Computed values

| Crystal | Space group | Theory | Energy of mixing ΔE_mix (reference states: AlN and InN, both in space group Fm-3m) [meV atom⁻¹] |
|---|---|---|---|
| AlInN2 | P4/mmm | MACE-MPA-0 (machine-learned potential) | 269.5 |